Calculations on the aqueous reaction Si(CH₃)₂(OH)-OH + H2O (Si–O cleavage, low-k organosilicate cluster model) (+3 explicit H2O, pure H2O, associative) with ωB97M-V/SMD//B3LYP-D4 (remark: this method missed its lab check; the change with temperature is unreliable) yield an overall free-energy barrier ΔG‡ (80 °C, largest climb from the reactants or any earlier minimum) of 147.2 kJ mol⁻¹, a log10 of the Eyring rate constant per bond (s⁻¹) in pure water at 80 °C of -8.9, an overall free-energy barrier ΔG‡ (160 °C, largest climb from the reactants or any earlier minimum) of 162.6 kJ mol⁻¹ and a log10 of the Eyring rate constant per bond (s⁻¹) in pure water at 160 °C of -6.7.
Calculations on aqueous Si-N scission of Si(NHSiH₃)F₂-NHSiH₃ (SiN cluster model) by 2 HF (associative reaction path, 1 M etchant as a preformed complex, 3 added explicit waters) with ωB97M-V/SMD//B3LYP-D4 (remark: this method missed its lab check; the change with temperature is unreliable; ωB97M-V's Si-N barriers are far below those from measured etch rates) yield an overall free-energy barrier ΔG‡ (80 °C, largest climb from the reactants or any earlier minimum) of 52.9 kJ mol⁻¹ and a common logarithm of the transition-state theory (TST) rate per bond per second with 1 molar pre-associated etchant at 80 °C of 5.0.
Calculations on the aqueous oxidation of the Si-Si bond of Si(BH3⁻)(SiH3)(OH)-SiH3 (a cluster model of silicon with boron) by peracetic acid (one-step oxidation pathway at c_etchant = 1 M, model with 3 additional explicit H₂O) with ωB97M-V/SMD//B3LYP-D4 (remark: this method missed its lab check; the change with temperature is unreliable) yield an overall free-energy barrier ΔG‡ (80 °C, largest climb from the reactants or any earlier minimum) of 105.1 kJ mol⁻¹ and a lg(k/s⁻¹) per bond from Eyring theory at 80 °C and c(etchant) = 1 mol/L of -2.7.
Calculations on aqueous-phase Si–O bond rupture by H₂PO₄⁻ in a strained SiO₂ model (Si(OH)₂-O unit of the Si(OH)₂O(SiH₂O) ring) (3 additional explicit water molecules, 1 M etchant, associative mechanism) with ωB97M-V/SMD//B3LYP-D4 (remark: this method missed its lab check; the change with temperature is unreliable) yield an overall free-energy barrier ΔG‡ (80 °C, largest climb from the reactants or any earlier minimum) of 15.4 kJ mol⁻¹, a lg(k/s⁻¹) per bond from Eyring theory at 80 °C and c(etchant) = 1 mol/L of 10.6, an overall free-energy barrier ΔG‡ (160 °C, largest climb from the reactants or any earlier minimum) of 30.6 kJ mol⁻¹ and a lg(k/s⁻¹) per bond from Eyring theory at 160 °C and c(etchant) = 1 mol/L of 9.3.
With ωB97M-V/SMD//B3LYP-D4, we obtain for acid attack by aqueous H₃O⁺ on the silicon nitride model cluster Si(NH₂)₃-NH₂ with hydrolysis of its Si–N bond (6 additional explicit water molecules, 1 M etchant, associative mechanism) (remark: this method missed its lab check; the change with temperature is unreliable; ωB97M-V's Si-N barriers are far below those from measured etch rates) a Gibbs free energy barrier at 80 °C (largest rise from the reactants or any preceding minimum, including off-path minima) of 36.8 kJ mol⁻¹, a lg(k/s⁻¹) per bond from Eyring theory at 80 °C and c(etchant) = 1 mol/L of 7.4, a Gibbs free energy barrier at 160 °C (largest rise from the reactants or any preceding minimum, including off-path minima) of 34.0 kJ mol⁻¹ and a lg(k/s⁻¹) per bond from Eyring theory at 160 °C and c(etchant) = 1 mol/L of 8.9.
With ωB97M-V/SMD//B3LYP-D4, we obtain for the cleavage of the Ge–Si bond by aqueous HF₂⁻ in the Ge(OH)F₂-SiH₃ cluster model of SiGe (3 additional explicit water molecules, 1 M etchant, associative mechanism) (remark: this method missed its lab check; the change with temperature is unreliable; ωB97M-V's barriers for Ge and SiGe are far above those from measured etch rates) a Gibbs free energy barrier at 80 °C (largest rise from the reactants or any preceding minimum, including off-path minima) of 158.0 kJ mol⁻¹ and a lg(k/s⁻¹) per bond from Eyring theory at 80 °C and c(etchant) = 1 mol/L of -10.5.
Calculations on acid hydrolysis of the Mo–O bond in the MoO₃ cluster model MoO₂(OH)-OMoO₂OH by aqueous H₃O⁺ (hydrolysis reaction, 3 additional explicit waters, etchant concentration 1 mol/L) with ωB97M-V/SMD//B3LYP-D4 (remark: this method missed its lab check; the change with temperature is unreliable; the metal has fewer neighbors than in many solids, so may react far more easily than its film; the metal may hold too few waters; ωB97M-V's barriers on metals are below measured ones; forms with a further bridge, which can be much lower, were left out) yield an overall free-energy barrier ΔG‡ (80 °C, largest climb from the reactants or any earlier minimum) of 60.1 kJ mol⁻¹, a lg(k/s⁻¹) per bond from Eyring theory at 80 °C and c(etchant) = 1 mol/L of 4.0, an overall free-energy barrier ΔG‡ (160 °C, largest climb from the reactants or any earlier minimum) of 77.2 kJ mol⁻¹ and a lg(k/s⁻¹) per bond from Eyring theory at 160 °C and c(etchant) = 1 mol/L of 3.6.
With ωB97M-V/SMD//B3LYP-D4, we obtain for the oxidative attack of peracetic acid on the Si–Ge bond of SiF₃–Ge(SiH₃)₃ (a cluster mimicking SiGe) in aqueous medium (multistep oxidation in 1 M etchant with 3 extra explicit solvent waters) (remark: this method missed its lab check; the change with temperature is unreliable; ωB97M-V's barriers for Ge and SiGe are far above those from measured etch rates) an overall free-energy barrier ΔG‡ (80 °C, largest climb from the reactants or any earlier minimum) of 53.0 kJ mol⁻¹ and a lg(k/s⁻¹) per bond from Eyring theory at 80 °C and c(etchant) = 1 mol/L of 5.0.
With ωB97M-V/SMD//B3LYP-D4, we obtain for aqueous HF-assisted peracetic acid oxidation of the Si-Si bond of SiHF₂-SiH₃, a cluster model for silicon (3 extra explicit H2O, preassociated etchant at 1 mol/L, multistep oxidation) (remark: this method missed its lab check; the change with temperature is unreliable) an overall free-energy barrier ΔG‡ (80 °C, largest climb from the reactants or any earlier minimum) of 65.8 kJ mol⁻¹ and a common logarithm of the transition-state theory (TST) rate per bond per second with 1 molar pre-associated etchant at 80 °C of 3.1.
Calculations on the cleavage of the Si–O bond by aqueous OH⁻ in the Si(OH)F₂-OSiH₃ cluster model of SiO₂ (1 M etchant, no further explicit water, associative path) with ωB97M-V/SMD//B3LYP-D4 (remark: this method missed its lab check; the change with temperature is unreliable; with so few waters the barrier may be far off) yield an overall free-energy barrier ΔG‡ (80 °C, largest climb from the reactants or any earlier minimum) of 71.9 kJ mol⁻¹ and a lg(k/s⁻¹) per bond from Eyring theory at 80 °C and c(etchant) = 1 mol/L of 2.2.
Calculations on the aqueous oxidation of the Si-H bond of SiH2(SiH3)-H (a cluster model of silicon) by H2O2 with HCl (3 further explicit waters, etchant at 1 mol/L, its parts already together, one-step oxidation) with ωB97M-V/SMD//B3LYP-D4 (remark: this method missed its lab check; the change with temperature is unreliable; probably too high, as this functional overestimates saddles with a long O-O bond) yield an overall free-energy barrier ΔG‡ (80 °C, largest climb from the reactants or any earlier minimum) of 153.3 kJ mol⁻¹ and a common logarithm of the transition-state theory (TST) rate per bond per second with 1 molar pre-associated etchant at 80 °C of -9.8.
With ωB97M-V/SMD//B3LYP-D4, we obtain for the H₂SO₄-facilitated splitting of the Si–N linkage of SiF₃-NHSiH₃ (a molecular model of silicon nitride) by water in aqueous media (associative reaction path, 1 M etchant as a preformed complex, 3 added explicit waters) (remark: this method missed its lab check; the change with temperature is unreliable; rough, as its top isn't a saddle; ωB97M-V's Si-N barriers are far below those from measured etch rates) a Gibbs free energy barrier at 80 °C (largest rise from the reactants or any preceding minimum, including off-path minima) of 50.7 kJ mol⁻¹ and a Gibbs free energy barrier at 160 °C (largest rise from the reactants or any preceding minimum, including off-path minima) of 67.1 kJ mol⁻¹.
With ωB97M-V/SMD//B3LYP-D4, we obtain for the combined attack of H₃PO₄ and H₃O⁺ on SiF₃-OH with Si–O bond breaking in aqueous medium (associative reaction path, 1 M etchant as a preformed complex, 3 added explicit waters) (remark: this method missed its lab check; the change with temperature is unreliable) an overall free-energy barrier ΔG‡ (80 °C, largest climb from the reactants or any earlier minimum) of 70.0 kJ mol⁻¹, a common logarithm of the transition-state theory (TST) rate per bond per second with 1 molar pre-associated etchant at 80 °C of 2.5, an overall free-energy barrier ΔG‡ (160 °C, largest climb from the reactants or any earlier minimum) of 87.1 kJ mol⁻¹ and a common logarithm of the transition-state theory (TST) rate per bond per second with 1 molar pre-associated etchant at 160 °C of 2.5.
Calculations on the aqueous cleavage of the Si-O bond of Si(OH)3-OTi(OH)3 (a cluster model of a silicate of Ti) by H3PO4 (3 further explicit waters, etchant at 1 mol/L, associative path) with ωB97M-V/SMD//B3LYP-D4 (remark: this method missed its lab check; the change with temperature is unreliable; the metal has fewer neighbors than in many solids, so may react far more easily than its film; the metal may hold too few waters; forms with a further bridge, which can be much lower, were left out) yield an overall free-energy barrier ΔG‡ (80 °C, largest climb from the reactants or any earlier minimum) of 58.6 kJ mol⁻¹, a lg(k/s⁻¹) per bond from Eyring theory at 80 °C and c(etchant) = 1 mol/L of 4.2, an overall free-energy barrier ΔG‡ (160 °C, largest climb from the reactants or any earlier minimum) of 69.2 kJ mol⁻¹ and a lg(k/s⁻¹) per bond from Eyring theory at 160 °C and c(etchant) = 1 mol/L of 4.6.
With ωB97M-V/SMD//B3LYP-D4, we obtain for the aqueous cleavage of the Ge-O bond of Ge(OH)3-OGe(OH)3 (a cluster model of GeO2) by OH⁻ (4 further explicit waters, etchant at 1 mol/L, associative path) (remark: this method missed its lab check; the change with temperature is unreliable) an overall free-energy barrier ΔG‡ (80 °C, largest climb from the reactants or any earlier minimum) of 36.3 kJ mol⁻¹ and a lg(k/s⁻¹) per bond from Eyring theory at 80 °C and c(etchant) = 1 mol/L of 7.5.
Calculations on Si-O scission by H₃PO₄(aq) in SiF₃-OAl(OH)₂(H₂O) (Al silicate cluster) (3 additional explicit water molecules, 1 M etchant, associative mechanism) with ωB97M-V/SMD//B3LYP-D4 (remark: this method missed its lab check; the change with temperature is unreliable; the metal has fewer neighbors than in many solids, so may react far more easily than its film; the metal may hold too few waters; forms with a further bridge, which can be much lower, were left out) yield an overall free-energy barrier ΔG‡ (80 °C, largest climb from the reactants or any earlier minimum) of 42.5 kJ mol⁻¹, a lg(k/s⁻¹) per bond from Eyring theory at 80 °C and c(etchant) = 1 mol/L of 6.6, an overall free-energy barrier ΔG‡ (160 °C, largest climb from the reactants or any earlier minimum) of 42.6 kJ mol⁻¹ and a lg(k/s⁻¹) per bond from Eyring theory at 160 °C and c(etchant) = 1 mol/L of 7.8.